DFT results

Compound  Space group  System  Theory  Electron affinity [eV]
Ge2 S1 Se1  P2₁/m, monoclinic  sheet, 3 layers  rev-vdW-DF2  3.79
4H-C  -  (0001) slab, 8.3 Å film, hydrogen-capped  r2SCAN  0.45